Simulation summary

When AgCuAl$_{2}$Se$_{4}$ (space group No. 82) (temperature: 300) is calculated with r2SCAN, the lattice thermal conductivity along the most conductive direction at room temperature (BTE, r2SCAN) is 1.79 W/(m·K), the mean κ$_{lat}$ at room temperature with no phonon–isotope scattering (r2SCAN phonon BTE) is 1.73 W/(m·K), the 4-phonon to total scattering rate ratio for heat-carrying modes (phonon BTE, r2SCAN, 300 K) is 22.8 %, the phonon MFP at 50% of cumulative κ$_{L}$ at room temperature from the Boltzmann transport equation with r2SCAN is 55.6 nm, the κ$_{lat}$ along the a axis at room temperature from the phonon Boltzmann equation in r2SCAN is 1.79 W/(m·K) and the κ$_{L}$ along b at room temperature (r2SCAN, phonon BTE) is 1.79 W/(m·K).

When the (100) face of Li$_{2}$TiTeO$_{6}$ (space group No. 34) is calculated with r2SCAN, the surface energy is 1.0 J/m^2.

When Ti$_{4}$GaC$_{2}$ (space group No. 63) is calculated with r2SCAN, harmonic, the phonon cutoff frequency from r2SCAN is 631 1/cm, the lowest cell-doubling phonon frequency (r2SCAN, negative if imaginary) is 64 1/cm, the upper bound over lower bound of the lowest forbidden phonon frequency range (DFT-r2SCAN, 1 if there is none) is 1.31 and the r2SCAN harmonic volumetric specific heat at 298 K is 2.52 MJ/(m³·K).

We ran r2SCAN+rVV10 on RbNbSe$_{3}$ (space group No. 36) and found that its V/N is 28 Å³/atom.

We ran r2SCAN on Li6TlSn3 (space group P21/m) and found that its V/N is 20 Å³/atom.

We ran HSE06 on KAlO2 (space group Fd-3m) and found that its computed smallest direct band-gap energy E$_{g}$,dir is 4.56 eV.

We ran r2SCAN on AlGeP (space group P3m1) and found that its computed E$_{gap}$ is 1.0 eV.

We ran DD-RSH-CAM with spin-orbit coupling on BaSiTeO6 (space group P312) and found that its computed DD-RSH-CAM direct–fundamental gap difference E$_{g}$,dir − E$_{g}$ is 0.18 eV.

We ran HSE06 on BaSrNiWO$_{6}$ (space group No. 216) (temperature: 300) and found that its 4-phonon scattering normalised by total scattering for heat-transporting modes at room temperature (phonon Boltzmann equation, HSE06 hybrid DFT) is 36.6 % and its phonon mean free path at 50% cumulative lattice thermal conductivity at room temperature (BTE, HSE06) is 2.4 nm.

We ran Boltzmann equation in r2SCAN+rVV10 on AlSe (space group P63/mmc) and found that its relative coherence contribution to the lattice thermal conductivity at room temperature (BTE, r2SCAN) is 0.00 %, its maximum-to-minimum directional phonon thermal conductivity ratio at room temperature from vdW-corrected r²SCAN is 17.7, its lowest directional κ$_{L}$ at room temperature (r2SCAN, phonon BTE) is 1.99 W/(m·K), its average frequency-normalised phonon broadening at room temperature from r2SCAN including dispersion interactions is 0.6 % and its average κ$_{L}$ at room temperature (BTE, r2SCAN) is 24.10 W/(m·K).

When ordered Sc$_{0.25}$Al$_{0.75}$N (space group No. 38) is calculated with HSE06, the computed E$_{gap}$ is 4.2 eV.

When the (110) face of sulvanite Cu$_{3}$NbSe$_{4}$ (space group No. 215) is calculated with r2SCAN+rVV10, the surface energy is 0.8 J/m^2.

We ran r2SCAN+rVV10 on the (0001) surface of Y2TeI2 (space group R-3m) and found that its work function φ is 3.5 eV.

When Ti2AlGe3 (space group Amm2) is calculated with r2SCAN, from the Fermi surface, the mean plasma frequency is 3.08 eV.

We ran r2SCAN on Li$_{4}$Sc$_{2}$O$_{5}$ (space group No. 65) and found that its formation enthalpy is -2.9 eV atom⁻¹.

We ran r2SCAN on NiWO$_{4}$ (space group No. 14) and found that its shear modulus G is 95 GPa and its modulus of elasticity is 245 GPa.